niobium diphosphide in C2/m, +2.4% [010] uniaxial strain by DFT-r2SCAN => longest P–neighbour distance in the first coordination sphere 2.934 Å, average transverse strain -0.446 %
InAl7N5AsP2 in Pm, -1% [010] uniaxial strain by DFT-r2SCAN => longest P–neighbour distance in the first coordination sphere 2.397 Å
AlB2P2As in Imm2, under biaxial strain of +0.5% in the (100) plane by DFT-HSE06 => longest P–neighbour distance in the first coordination sphere 2.048 Å, ε_zz (z normal to the (100) plane) -0.182 %
InGa3PSb2As in Pmm2, -3% [001] uniaxial strain by DFT-HSE06 => longest P–neighbour distance in the first coordination sphere 2.558 Å, average transverse strain 0.984 %
Ru3As7P5 in P1, +3% [010] uniaxial strain by DFT-r2SCAN => longest P–neighbour distance in the first coordination sphere 2.439 Å, average transverse strain -0.714 %
KRbMg3GeP4 in P2, +2.4% [001] uniaxial strain by DFT-HSE06 => longest P–neighbour distance in the first coordination sphere 2.676 Å, average transverse strain -0.607 %